hydroxyl-covered monoclinic HfO2(001) with a bridging OH density of 7.6 × 10¹⁴ cm⁻², surface Hf atom (bonded to 7 O; 1.5 Å below the surface's top heavy atom; one of 4 alike) | r2SCAN ΔSCF on r2SCAN+rVV10 geometries (remark: its lab check passed, but had no case like this; its calibration, in a metal, may not carry over; less sure for a transition metal in a compound) | Hf 4f7/2 core-electron binding energy (CEBE) relative to vacuum after calibration to a single measured line: 21.54 eV